According to r²SCAN+rVV10, AgIrBr4 [C2/m] has a number of electrons in occupied 4d states per Ag atom of 9.9, a centroid of the occupied Ag 4d PDOS (E_VBM = 0) of -2.76 eV, a number of electrons in occupied 5d states per Ir atom of 7.6, a centroid of the occupied Ir 5d PDOS (E_VBM = 0) of -3.04 eV, a number of electrons in occupied 4p states per Br atom of 5.3 and a centroid of the occupied Br 4p PDOS (E_VBM = 0) of -3.78 eV.

At the r²SCAN+rVV10 level, K2BaCdBiSb [Pmc2_1] shows a number of electrons in occupied 5p states per Sb atom of 4.8 and a centroid of the occupied Sb 5p PDOS (E_VBM = 0) of -1.24 eV.

At the r²SCAN level, CaAu6 [C2/c] shows a number of electrons in occupied 5d states per Au atom of 9.8 and a gold 5d band centre (filled states only, Fermi level at zero) of -4.35 eV.

According to r²SCAN, Au2GaSb [R3m] has a number of electrons in occupied 5s states per Sb atom of 1.8, an antimony 5s band centre (filled states only, Fermi level at zero) of -9.21 eV, a number of electrons in occupied 5p states per Sb atom of 3.3 and an antimony 5p band centre (filled states only, Fermi level at zero) of -3.43 eV.

According to r²SCAN, Ti3NiAl3Si2 [P-62m] has a number of electrons in occupied 3p states per Si atom of 3.1 and a silicon 3p band centre (filled states only, Fermi level at zero) of -3.70 eV.

At the r²SCAN+U level, LiCdMnCl6 [P4_2nm] shows a number of electrons in occupied 4d states per Cd atom of 10, a centroid of the occupied Cd 4d PDOS (E_VBM = 0) of -6.85 eV, a number of electrons in occupied 3d states per Mn atom of 5.0, a centroid of the occupied Mn 3d PDOS (E_VBM = 0) of -3.63 eV, a number of electrons in occupied 3p states per Cl atom of 5.6 and a centroid of the occupied Cl 3p PDOS (E_VBM = 0) of -1.78 eV.

According to r²SCAN, Tl4WO5 [I4/m] has a number of electrons in occupied 6s states per Tl atom of 1.7, a centroid of the occupied Tl 6s PDOS (E_VBM = 0) of -3.75 eV, a number of electrons in occupied 6p states per Tl atom of 0.8, a centroid of the occupied Tl 6p PDOS (E_VBM = 0) of -3.46 eV, a number of electrons in occupied 5d states per W atom of 3.1 and a centroid of the occupied W 5d PDOS (E_VBM = 0) of -4.91 eV.

According to r²SCAN, Ba2Ga3Ge5 [P-4m2] has a number of electrons in occupied 4s states per Ge atom of 1.5, a germanium 4s band centre (filled states only, Fermi level at zero) of -8.44 eV, a number of electrons in occupied 4p states per Ge atom of 2.8 and a germanium 4p band centre (filled states only, Fermi level at zero) of -3.52 eV.